Computed values

single S atom inserted into amorphous TiN, mean over cells, without zero-point energy by RPBE on rescaled r2SCAN geometries (remark: not checked against measurements; a site's energy may be too low, if the glass itself settled; a most stable site has a host atom moved to another place, and a lower one may have been missed; an unconverged hop may be higher; one hop may have a higher saddle; for H in metallic glasses such barriers are mostly above the measured ones; a learned potential made the glass) => diffusion barrier 4.53 eV
single C atom inserted into amorphous Ta4N5, in one cell, at the highest saddle of the easiest endless path, with nearby atoms N 1.45, Ta 2.09, Ta 2.22, Ta 2.25, Ta 2.33 Å away, without zero-point energy by DFT (r2SCAN) (remark: not checked against measurements; a most stable site has a host atom moved to another place, and a lower one may have been missed; for H in metallic glasses such barriers are mostly above the measured ones; a learned potential made the glass) => diffusion barrier 4.68 eV